DFT results

Task: estimate the LAK on r²SCAN geometries result for an O atom (bonded to 2 In and 1 Zn; 2.97 Å from the defect) at an O vacancy (charge 0; the missing O was bonded to 2 Ga and 1 Zn; nearest metals Ga at 1.4 Å, Zn at 1.4 Å, Ga at 2.1 Å, Zn at 3.5 Å and Zn at 3.6 Å) in a-InGaZnO4 (cooling rate 3 K/ps) (remark: such values missed their lab check; a learned potential made the glass).
Answer: quadrupole coupling C_Q of ¹⁷O 5.66 MHz